Computed values

## W2MnCoB2 (Pmc21)
r²SCAN results
mean atomic volume: 10.4 Å³/atom

## CaYCo2C2 (P-4m2)
r²SCAN results
mean atomic volume: 15.7 Å³/atom

## Ca₃Co₂O₅ (#164)
r2SCAN+U results
mean atomic volume: 11.9 Å³/atom

## Zn₂MoTc₂N₆ (#8)
r²SCAN results
mean atomic volume: 10.9 Å³/atom

## Cr₂VO₅ (#13)
r2SCAN+U results
mean atomic volume: 10.0 Å³/atom

## BaNi₂Fe₂N₄ (#2)
r²SCAN results
mean atomic volume: 12.9 Å³/atom

## Zn₃WO₅ (#1)
r²SCAN results
mean atomic volume: 11.9 Å³/atom

## Ga₂Se (#164)
r2SCAN+rVV10 results
mean atomic volume: 23.5 Å³/atom